{"formula": "monoclinic ordered MgPbS1.5Se0.5", "sg": "Pm, No. 6", "case": "Cl on the S site (site 3 of 3), 1 in 12", "xc": "PET-MAD-S 1.6 (machine-learned potential)", "energy of substitution [eV]": -0.13}
{"formula": "monoclinic In6AlP7", "sg": "C2, No. 5", "case": "Si on the In site (site 3 of 3), 1 in 12", "xc": "hybrid DFT (HSE06)", "remark": "doubtful: it includes the strain energy of another functional's geometry", "energy of substitution [eV]": 1.68}